Simulation summary

compound & symmetry & functional & result & lab value \\
\hline
LaPtSn2 & Immm & DFT-r2SCAN & calculated density 9.50 g/cc; energy above the convex hull of competing phases -6 meV per atom; cohesive energy (E_coh) 4.96 eV atom⁻¹; total DOS at the Fermi energy 0.38 per eV per atom & - \\
indium titanate (In2TiO5) & Pnma & DFT-r2SCAN & calculated density 6.23 g/cc; energy above the convex hull of competing phases 0 meV per atom; cohesive energy (E_coh) 5.36 eV atom⁻¹ & density = 6280 kg/m³ \\
Ba4O10Ti3 & Fmm2 & DFT-r2SCAN & calculated density 5.95 g/cc; energy above the convex hull of competing phases 3 meV per atom; cohesive energy (E_coh) 6.33 eV atom⁻¹ & - \\
Ag3Ba4Mg & Pmm2 & DFT-r2SCAN & calculated density 4.84 g/cc; energy above the convex hull of competing phases 28 meV per atom; cohesive energy (E_coh) 2.50 eV atom⁻¹; total DOS at the Fermi energy 0.75 per eV per atom & - \\
Sr3GaN3 & P63/m & DFT-r2SCAN & calculated density 4.64 g/cc; energy above the convex hull of competing phases -30 meV per atom; cohesive energy (E_coh) 4.03 eV atom⁻¹ & density = 4.616 g/cm³ (hexagonal, 235 K, X-ray density) \\
AlAsSeZn & Pmn2_1 & DFT-r2SCAN & calculated density 4.49 g/cc; energy above the convex hull of competing phases 2 meV per atom; cohesive energy (E_coh) 3.35 eV atom⁻¹ & - \\
Al7RhTi8N16 & P-1 & DFT-r2SCAN & calculated density 5.16 g/cc; energy above the convex hull of competing phases 274 meV per atom; cohesive energy (E_coh) 5.96 eV atom⁻¹; total DOS at the Fermi energy 0.40 per eV per atom & - \\
CuSr2Zn2 & Cmcm & r²SCAN+rVV10 & calculated density 4.68 g/cc; energy above the convex hull of competing phases 18 meV per atom; cohesive energy (E_coh) 2.42 eV atom⁻¹; total DOS at the Fermi energy 0.70 per eV per atom & - \\